[r²SCAN+rVV10] Sr₂Au₂Sb (Immm): average volume per atom = 27.0 Å3/atom
[r²SCAN+U] NaIn2CrF6 (Fm-3m): E_above_hull = 35 meV atom⁻¹, ρ = 4.67 g/cm^3